HSE gives LaBiIn2O6 (space group Pmn21) (-1% biaxial strain in the (010) plane) a strong-absorption onset (α = 10 μm⁻¹) of 4.603 eV, a reflectance at 589 nm of 15.85 %, an optical constant n at 589 nm of 2.323, an extinction coefficient at 589 nm of 0.000, an optical constant n at 193 nm of 2.647 and an extinction coefficient at 193 nm of 1.290.
EV93 gives Li2AgF3 (space group P-3m1) (at 1.5 GPa) a strong-absorption onset (α = 10 μm⁻¹) of 4.164 eV, a reflectance at 589 nm of 7.103 %, an optical constant n at 589 nm of 1.727, an extinction coefficient at 589 nm of 0.000, an optical constant n at 193 nm of 1.563 and an extinction coefficient at 193 nm of 0.664.
GGA-PBEsol gives CrRuP (space group Pnma) a strong-absorption onset (α = 10 μm⁻¹) of 0.729 eV, a reflectance at 589 nm of 60.58 %, an optical constant n at 589 nm of 4.042, an extinction coefficient at 589 nm of 3.949, an optical constant n at 193 nm of 1.869 and an extinction coefficient at 193 nm of 2.113.
r²SCAN gives Cs2AgSbF6 (space group Fm-3m) a strong-absorption onset (α = 10 μm⁻¹) of 3.409 eV, a reflectance at 589 nm of 8.620 %, an optical constant n at 589 nm of 1.831, an extinction coefficient at 589 nm of 0.000, an optical constant n at 193 nm of 1.510 and an extinction coefficient at 193 nm of 0.140.